First-principles data

## Na2LiSbS4 (I-4)
WC results
remark: doubtful: it includes the strain energy of another functional's geometry
formation energy per atom: -0.88 eV per atom

## Fe2NiB (I-4, tetragonal), -0.5% uniaxial strain along [001]
PET-OMat-S (machine-learned potential) results
average volume per atom: 9.5 Å^3/atom

## FePdCu2 (I-4m2)
MACE-MPA-0 (machine-learned potential) results
average volume per atom: 13.0 Å^3/atom

## Cd3BeSe4 (R3m, rhombohedral)
DFT-HSE06 results
D_calc: 5.302 g/cc
mean nearest-neighbor separation: 2.496 Å
unit-cell edge length a: 4.160 Å
c: 41.50 Å
average Be-site bond length (4 nearest neighbors): 2.407 Å

## SiSe3 (P2_1/m, monoclinic)
r2SCAN+rVV10 results
formation energy per atom: -0.13 eV per atom

## Fe6Ga2N (Fm-3m)
mTASK results
electronic DOS in a window of about ±0.2 eV centered on the Fermi energy: 0.772 states/eV per atom
spin polarization ratio near the Fermi energy: -42.57 %
largest local spin magnetic moment μ_spin: 2.802 Bohr magnetons

## Pb3CdS4 (Pmn2_1, orthorhombic)
DFT-HSE06 results
theoretical band gap Eg: 1.07 eV

## LaNiSnGe2 (I4mm)
WC results
remark: doubtful: it includes the strain energy of another functional's geometry
formation energy per atom: -0.61 eV per atom

## Hf4ZrN4 (I4/m, tetragonal), -0.5% biaxial strain in the (001) plane
PET-MAD-S 1.6 (machine-learned potential) results
strain energy: 1.050 meV atom⁻¹
half-trace of the in-plane stress tensor (compression negative): -2.588 GPa

## InAlSe2 (I-42d, tetragonal)
DFT-r2SCAN results
average volume per atom: 27.9 Å^3/atom

## CaV2O4 (Cmcm, orthorhombic)
optPBE-vdW results
remark: not the ground state; doubtful
electronic DOS in a window of about ±0.4 eV centered on the Fermi energy: 0.498 states/eV per atom

## Sr3Li4Si2 (C2/m)
optB88-vdW results
electronic DOS in a window of about ±0.2 eV centered on the Fermi energy: 0.399 states/eV per atom